DFT (r2SCAN) run on Ba3Ga2Ge2(010) surface (space group Immm, no. 71), thickness t = 7.5 Å finished: specific surface energy = 0.88 J m⁻²
DFT (r2SCAN) run on BaAgF6(11-20) surface (space group R-3m, no. 166), thickness t = 7.5 Å finished: WF = 7.86 eV
DFT-PBEsol run on ordered AlP0.5As0.5 (space group P-6m2, no. 187), Si_As, sublattice concentration 1/9 finished: electronic density of states near the Fermi level (within about 0.4 eV) = 0.221 states/eV per atom
hybrid DFT (HSE06) run on ordered HfS1.5Te0.5, nanosheet finished: calculated widest band gap in the vicinity of the Fermi level = 0.622 eV, calculated gap between the highest occupied and lowest unoccupied levels = 0.622 eV
DFT (LDA) run on TiCl2 (titanium dichloride) (space group C2/m, no. 12) finished: calculated smallest direct gap = 0.237 eV
HSEsol run on LaY4Au5, (110) surface slab, thickness of about 10 Å, with substitution of the outermost Au by Cu finished: calculated E_g = 0.00 eV
DFT (LDA) run on TaVCrCo (space group I4/mmm) finished: electronic density of states near the Fermi level (within about 0.4 eV) = 1.122 states/eV per atom, largest single-site spin moment (m_max) = 0.000 μB
rev-vdW-DF2 run on famatinite-type Cu3AsSe4 finished: electronic density of states near the Fermi level (within about 0.4 eV) = 0.399 states/eV per atom
DFT-PBEsol run on LiO (space group P-6m2), neutral Li vacancy (site 2 of 2), 48-atom cell, O-rich finished: E_form = 0.38 eV
DFT (r2SCAN) run on Ca2RhAu3Ga4 (space group P-4m2, no. 115), neutral Rh_Au (5-fold site), 30-atom simulation cell finished: avg. 1NN radial relaxation around the defect (+ outward, − inward) = -0.095 Å, largest atomic shift in the host crystal = 0.152 Å
DFT-PBEsol run on pyrochlore Lu2Zr2O7 (space group Fd-3m, no. 227) finished: E_form = -3.48 eV/atom
DFT (LDA) run on ZnCd3STe3 (space group R3m, no. 160) (remark: doubtful: it includes the strain energy of another functional's geometry) finished: E_form = -0.40 eV/atom
N12 run on Pb5SnS6 (space group C2/m, no. 12), neutral v_Pb (site 3 of 3), 36-atom cell, μ_i = μ_i(pure element) (remark: doubtful: it includes the strain energy of another functional's geometry) finished: E_form = 1.61 eV
DFT (r2SCAN) run on Hf3Zr3In (space group P63/m, no. 176), neutral v_Hf, 28-atom simulation cell finished: avg. 1NN radial relaxation around the defect (+ outward, − inward) = 0.005 Å, largest atomic shift in the host crystal = 0.157 Å
DFT-PBEsol run on Sc3Zr3MnAs2 (space group P31m, no. 157), neutral Zr_i, 27-atom cell, μ_i = μ_i(pure element) finished: E_form = 3.13 eV
hybrid DFT (HSE06) run on NiCr2TiO6 (space group R3, no. 146), Bi_Ti, sublattice concentration 1/4 (remark: doubtful) finished: calculated widest band gap in the vicinity of the Fermi level = 1.547 eV
DFT (r2SCAN) run on Ti2Te3(001) surface (space group C2/m, no. 12), thickness t = 17.3 Å finished: average nearest-neighbor distance = 2.727 Å, slab thickness d between the centres of the outermost atoms = 15.70 Å, shortest interatomic distance d_min = 2.630 Å
PET-OMAD-S (machine-learned potential) run on CaLa3Y4C16 (space group I4mm, no. 107) finished: G_VRH = 39.98 GPa, Young's modulus (Voigt–Reuss–Hill average) = 106.3 GPa, largest normal-mode wavenumber at the simulation cell's Brillouin-zone center = 1685 cm-1, alloy formation enthalpy from the P4/nmm parent compounds LaYC4 and CaYC4 = 7.247 meV/atom, ν_H = 0.329
DFT (r2SCAN) run on Al8C3N4 (space group R-3m, no. 166), Fe_Al (next to 1 C and 3 N), sublattice concentration 1/24 finished: energy of substitution = 2.87 eV
HISS run on RuCoCuAl(110) surface (space group F-43m, no. 216), thickness t = 4.1 Å (remark: doubtful) finished: WF = 4.24 eV
rMS-RPBEl run on Cs2UI4Br2 (space group I4/mmm) (remark: doubtful: it includes the strain energy of another functional's geometry) finished: alloy formation enthalpy from the Fm-3m parent compounds Cs2UBr6 and Cs2UI6 = -15.86 meV/atom
r²SCAN+D3(BJ) run on Ti4Nb3(110) surface (space group I4/mmm, no. 139), thickness t = 6.9 Å finished: specific surface energy = 2.47 J m⁻²
DFT-PBEsol run on ZrCrMo5P4 (space group Amm2) finished: calculated density = 7.866 g/cc, average nearest-neighbor distance = 2.442 Å, lattice parameter a = 3.259 Å, lattice parameter b = 7.398 Å, c lattice constant = 13.08 Å, mean interatomic distance between chromium and its 4 nearest neighbouring atoms = 2.394 Å
hybrid DFT (HSE06) run on BaMgAg (space group P4/nmm, no. 129) finished: electronic density of states near the Fermi level (within about 0.2 eV) = 0.779 states/eV per atom